{"formula": "vacuum-separated ZrO₂ (101) slab containing 8 cation planes and constructed from the non-centrosymmetric orthorhombic structure (space group Pca2_1)", "case": "polar axis along c, under -3% biaxial strain, 1 OH⁻ adsorbed on the positive surface and 1 H⁺ on the negative surface per 35 Å² cell", "xc": "r2SCAN+rVV10", "remark": "not checked against measurements; sensitive to the arrangement of H; the k-mesh can miss a band edge", "ionisation energy EI on the P+ side [eV]": 6.04, "IP (P⁻ surface) [eV]": 6.11, "electron affinity E_vac − EC on the side with positive bound polarization charge [eV]": 2.18, "electron affinity of the negative polar surface [eV]": 2.25, "theoretical energy band gap (counting any surface states) [eV]": 3.86}
{"formula": "m-HfO₂ (110) slab in vacuum (P21/c, 8 cation layers)", "case": "surface peroxide formed by adding 3 O to each face of the 38 Å² cell", "xc": "r2SCAN+rVV10", "remark": "the same calculation in HSE06 missed its lab check; the k-mesh can miss a band edge", "ionization energy from the bulk VBM averaged over both surfaces [eV]": 7.99}
{"formula": "a free-standing (101) film of 8 cation layers cut from polar orthorhombic (Pca21) Hf0.5Zr0.5O2", "case": "polar axis c, Hf and Zr in alternate planes, with 3 H2O taken up on each face and 1 × (H⁺ taken off on the positive face and H⁺ added on the negative face) per 37 Å² cell", "xc": "one-shot HSE06 on r2SCAN+rVV10 orbitals and geometries", "remark": "this method missed its lab check; some molecules are loosely bound and turn easily; sensitive to the arrangement of H; the k-mesh can miss a band edge", "ionization energy from the bulk VBM at the positive polar surface [eV]": 6.27, "E_vac − E_VBM(bulk) at the negative polar surface [eV]": 6.68}